DFT results

DFT (r2SCAN) run on Ti4Mn3Ga intermetallic (Pmmm) finished: mean imaginary dielectric constant ε₂ due to interband transitions at wavelengths of 800 to 2500 nm = 40
DFT (r2SCAN) run on Mg2RhAu6 intermetallic (C2/m) finished: mean imaginary dielectric constant ε₂ due to interband transitions at wavelengths of 800 to 2500 nm = 33
r²SCAN+rVV10 run on strontium silver antimonide SrAg3Sb2 (C2/m) finished: mean imaginary dielectric constant ε₂ due to interband transitions at wavelengths of 800 to 2500 nm = 10
DFT (r2SCAN) run on MgIrGa4 intermetallic (Pmma) finished: mean imaginary dielectric constant ε₂ due to interband transitions at wavelengths of 800 to 2500 nm = 23
DFT (r2SCAN) run on Zr6MoIr5 (Cmmm) finished: mean imaginary dielectric constant ε₂ due to interband transitions at wavelengths of 800 to 2500 nm = 34
r²SCAN+rVV10 run on barium silver arsenide Ba3Ag4As4 (Immm) finished: mean imaginary dielectric constant ε₂ due to interband transitions at wavelengths of 800 to 2500 nm = 6.2
DFT (r2SCAN) run on manganese nickel phosphide Mn2Ni3P (R-3m) finished: mean imaginary dielectric constant ε₂ due to interband transitions at wavelengths of 800 to 2500 nm = 39
DFT (r2SCAN) run on AlHf2N MAX phase (P63/mmc) finished: mean imaginary dielectric constant ε₂ due to interband transitions at wavelengths of 800 to 2500 nm = 22
DFT (r2SCAN) run on La3Al2Ge4 (C2/m) finished: mean imaginary dielectric constant ε₂ due to interband transitions at wavelengths of 800 to 2500 nm = 33
DFT (r2SCAN) run on Ca2Ir intermetallic (C2/m) finished: mean imaginary dielectric constant ε₂ due to interband transitions at wavelengths of 800 to 2500 nm = 23
DFT (r2SCAN) run on Sc5VRu6 intermetallic (Cmmm) finished: mean imaginary dielectric constant ε₂ due to interband transitions at wavelengths of 800 to 2500 nm = 16
DFT (r2SCAN) run on SrCaCuGeSi2 (Fmmm) finished: mean imaginary dielectric constant ε₂ due to interband transitions at wavelengths of 800 to 2500 nm = 13
r²SCAN+rVV10 run on titanium iridium telluride TiIrTe4 (P2/m) finished: mean imaginary dielectric constant ε₂ due to interband transitions at wavelengths of 800 to 2500 nm = 13
DFT (r2SCAN) run on Pd7Zn intermetallic (I4/mmm) finished: mean imaginary dielectric constant ε₂ due to interband transitions at wavelengths of 800 to 2500 nm = 49
DFT (r2SCAN) run on MnPt3 intermetallic (P63/mmc) finished: mean imaginary dielectric constant ε₂ due to interband transitions at wavelengths of 800 to 2500 nm = 40
DFT (r2SCAN) run on LaNi4Al8 intermetallic (I4/mmm) finished: mean imaginary dielectric constant ε₂ due to interband transitions at wavelengths of 800 to 2500 nm = 37
DFT (r2SCAN) run on Ca2Co2RhIr2B4 (Fmmm) finished: mean imaginary dielectric constant ε₂ due to interband transitions at wavelengths of 800 to 2500 nm = 29
DFT (r2SCAN) run on lanthanum cobalt iridium nitride La2CoIrN (P4/mmm) finished: mean imaginary dielectric constant ε₂ due to interband transitions at wavelengths of 800 to 2500 nm = 31
DFT (r2SCAN) run on LaAgAl3 (I-4m2) finished: mean imaginary dielectric constant ε₂ due to interband transitions at wavelengths of 800 to 2500 nm = 26
DFT (r2SCAN) run on Al3Au2NiZr2Sc (Amm2) finished: mean imaginary dielectric constant ε₂ due to interband transitions at wavelengths of 800 to 2500 nm = 39
DFT (r2SCAN) run on Ta6V7 intermetallic (R-3m) finished: mean imaginary dielectric constant ε₂ due to interband transitions at wavelengths of 800 to 2500 nm = 52
DFT (r2SCAN) run on scandium zirconium nickel germanide ScZr2Ni4Ge4 (Immm) finished: mean imaginary dielectric constant ε₂ due to interband transitions at wavelengths of 800 to 2500 nm = 25
DFT (r2SCAN) run on Sc6Sb2TeSe3 (C2/m) finished: mean imaginary dielectric constant ε₂ due to interband transitions at wavelengths of 800 to 2500 nm = 14
DFT (r2SCAN) run on terbium gold aluminum silicide Tb2AuAl6Si4 (R-3m) finished: mean imaginary dielectric constant ε₂ due to interband transitions at wavelengths of 800 to 2500 nm = 17